DFT results

Formula; Case; Functional; Remark; Result
O vacancy with added N near the HfO2/GaN(0001) interface; 0.8 Å into amorphous HfO2 from interface 1 (Ga face, (0001), of GaN); r2SCAN; "one site in one model; includes a wider rearrangement of the stack; a lower structure may be missing; not checked against measurements"; "passivation reaction energy Er (products minus reactants) using N2 molecules as the reference, with the Fermi level halfway between the GaN band edges -0.50 eV; passivation energy E_pass (NH3 in, 3/2 H2 out, negative = exothermic) at midgap Fermi level of GaN 0.49 eV"
V_O + N near the interface of a-SiO2 on a-InGaZnO4; a-SiO2 side of interface 1, d = 0.3 Å; HISS; "one site in one model; a nearby site is lower; a lower state of another sort isn't counted; the passivant doesn't stay bonded at the defect; includes a wider rearrangement of the stack; an unsure charge correction; its depth differs with its charge; not checked against measurements"; "energy change on passivation, atoms exchanged with N2 molecules, Fermi level at midgap of amorphous InGaZnO4 (negative if exothermic) 0.26 eV; DFT reaction energy of NH3 passivation with 3/2 H2 by-product, EF at mid-gap in amorphous InGaZnO4 (negative values exothermic) 1.49 eV"
V_O–N pair near the monoclinic HfO2(001)/amorphous SiO2 heterointerface; interface 2, 0.5 Å deep in the monoclinic HfO2; HISS; "one site in one model; includes a wider rearrangement of the stack; not checked against measurements"; "passivation reaction energy (negative if exothermic) exchanging atoms with N2 molecules (Fermi level at mid-gap of monoclinic HfO2) -0.45 eV; passivation reaction energy (negative if exothermic) from NH3, releasing 3/2 H2 (Fermi level at mid-gap of monoclinic HfO2) 0.78 eV"